[N12] NaHSe [P4mm]: imaginary part of the refractive index at 193 nm = 1.405, directionally averaged long-wavelength refractive index = 1.711
[vdW-DF2] PSeCl [P2_1/m]: imaginary part of the refractive index at 193 nm = 1.612
[HLE16] CsSrBi [P4/nmm]: imaginary part of the refractive index at 193 nm = 1.016, directionally averaged long-wavelength refractive index = 2.365
[PBEsol] CsNa2Au3Sb2 [R-3m]: imaginary part of the refractive index at 193 nm = 1.314
[rev-vdW-DF2] HfGeO4 [Cmmm]: imaginary part of the refractive index at 193 nm = 1.516
[SCAN] ScB3N4 [Amm2], Imm2 ordered phase (remark: doubtful: a label or description may not fit the structure that was computed): imaginary part of the refractive index at 193 nm = 1.008
[r2SCAN] CsMgIrCl6 [P312]: imaginary part of the refractive index at 193 nm = 1.192
[r2SCAN] CoTi3Cu4 [P4mm] (remark: doubtful: two programs disagree under PBEsol): imaginary part of the refractive index at 193 nm = 1.937